- niobium molybdenum nitride (NbMo₂N₃) (#182): DFT (PBEsol) ΔHf -0.8 eV atom⁻¹
- Ca-Rh-Al compound CaRh₂Al₂ (#127): DFT (PBEsol) ΔHf -0.8 eV atom⁻¹
- cesium lithium copper bromide (CsLiCu₂Br₄) (#23): HSE06 hybrid DFT ΔHf -1.2 eV atom⁻¹
- Ru-Rh-Ni compound Ru₇Rh₂Ni (#156): HSE06 hybrid DFT ΔHf 0.0 eV atom⁻¹
- GeSeTe (#11), isolated sheet, 1 layer: r2SCAN+rVV10 ΔHf 0.0 eV atom⁻¹
- barium lead copper telluride (BaPbCu₂Te₄) (#74): HSE06 hybrid DFT (remark: doubtful: it includes the strain energy of another functional's geometry) ΔHf -0.6 eV atom⁻¹
- WMoSTeSe2 (Cm): vdW-DF-C09 (remark: doubtful: it includes the strain energy of another functional's geometry) ΔHf -0.6 eV atom⁻¹
- C₄NTi₂Zr₃ (#44): SCAN+rVV10 (remark: doubtful: it includes the strain energy of another functional's geometry) ΔHf -1.2 eV atom⁻¹
- BaSrFe4Se8 (P4/m): SevenNet-0 (machine-learned potential) (remark: not the ground state) ΔHf -0.7 eV atom⁻¹
- Ti-Rh-Au compound TiRh₃Au₅ (#44): MS-PBEl (remark: doubtful: it includes the strain energy of another functional's geometry) ΔHf -0.2 eV atom⁻¹
- In6Al3GaP2As8 (C2): MACE-MPA-0 (machine-learned potential) ΔHf -0.3 eV atom⁻¹
- Ce-Pt-Bi compound CePtBi (#216): MS1 ΔHf -1.1 eV atom⁻¹
- strontium gallium tantalum oxide (SrGaTaO₅) (#15): WC (remark: doubtful: it includes the strain energy of another functional's geometry) ΔHf -2.8 eV atom⁻¹
- copper arsenide (Cu₈As) (#139): SCAN+rVV10 (remark: doubtful: it includes the strain energy of another functional's geometry) ΔHf 0.0 eV atom⁻¹
- Mg-Zr-Ag compound MgZrAg (#129): rMS-RPBEl (remark: doubtful: it includes the strain energy of another functional's geometry) ΔHf -0.2 eV atom⁻¹
- SSe₇Ta₄ (#6): r2SCAN+D3(BJ) ΔHf -1.0 eV atom⁻¹
- Ga2Al2N3P (R3m): r2SCAN+SOC (remark: doubtful: it includes the strain energy of another functional's geometry) ΔHf -0.8 eV atom⁻¹
- Ba-Sr-Ag-Zn compound BaSrAg₈Zn₂ (#187): optPBE-vdW ΔHf -0.2 eV atom⁻¹
- AlGa₂InP₃Sb (#6): PET-OMAD-S (machine-learned potential) ΔHf -0.3 eV atom⁻¹
- Ga4SiGeSe2 (I-4): r2SCAN+D3(BJ) ΔHf -0.3 eV atom⁻¹
- ruthenium silver fluoride (RuAgF₆) (#163): DFT (PBEsol) ΔHf -1.6 eV atom⁻¹
- Hf-Ag compound HfAg (#129): rev-vdW-DF2 ΔHf -0.1 eV atom⁻¹
- Al₅Ga₃N₄P₄ (#1): r2SCAN meta-GGA ΔHf -0.7 eV atom⁻¹
- indium bismuth telluride (InBi₄Te₇) (#164): r2SCAN+SOC (remark: doubtful: it includes the strain energy of another functional's geometry) ΔHf -0.2 eV atom⁻¹
- strontium zinc oxide (#62): vdW-DF-cx (remark: doubtful: it includes the strain energy of another functional's geometry) ΔHf -2.4 eV atom⁻¹
- ScTi2PtN (I4/mcm): r2SCAN+SOC (remark: doubtful: it includes the strain energy of another functional's geometry) ΔHf -1.5 eV atom⁻¹
- Br₈I₄KRb₃Te₂ (#6): r2SCAN meta-GGA ΔHf -1.2 eV atom⁻¹
- AlSc₃Se₄Te₂ (#5): MACE-MPA-0 (machine-learned potential) ΔHf -1.3 eV atom⁻¹
- barium vanadium fluoride (BaV₂F₆) (#162): HSE06 hybrid DFT (remark: not the ground state) ΔHf -3.5 eV atom⁻¹
- CGe₉ (#160): PET-OMAD-S (machine-learned potential) ΔHf 0.3 eV atom⁻¹
- Zr5Fe4Co (P4/mmm): HSE06 hybrid DFT (remark: doubtful: it includes the strain energy of another functional's geometry) ΔHf -0.1 eV atom⁻¹
- Hf-Fe-Co-Zn compound Hf₈FeCoZn₂ (#139): DFT (PBEsol) ΔHf -0.2 eV atom⁻¹